First-principles data

Formula	System	Functional	Remark	Shortest Ru–Si bond length between adsorbate and surface [angstrom]	Shortest Ru(adsorbate)–Ru(surface) bond length [angstrom]	Shortest C–Si bond length between adsorbate and surface [angstrom]	Largest Ru-C bond length inside the adsorbate [angstrom]	max. C-C bond length (adsorbate) [angstrom]
Ru(cyclo[CCHCHCHCHCH]) adsorbed on Ru/Si-terminated CsCl-type RuSi(110) precovered with 14.4 Si per nm²	0.97 nm² cell	rev-vdW-DF2	the surface itself rearranges	2.32	2.93	1.90	2.52	1.43